DFT results

Nb2VMo (space group Fm-3m) was studied in PBEsol, where its near-Fermi-level density of states (DOS, window half-width ≈ 0.2 eV) equals 1.221 states/eV per atom, its average electron speed at the Fermi level equals 5.049 10⁵ m/s, its polycrystalline shear modulus in the Voigt-Reuss-Hill approximation equals 41.82 GPa, its VRH Young's modulus equals 117.6 GPa, its elastic stiffness coefficient c$_{11}$ equals 314.3 GPa and its elastic stiffness coefficient c$_{12}$ equals 154.9 GPa. Within PBEsol, the (101) surface plane of PdNiSn$_{4}$ (space group P4/mmm) (14.6 Å slab) is found to have a near-Fermi-level density of states (DOS, window half-width ≈ 0.2 eV) of 0.453 states/eV per atom.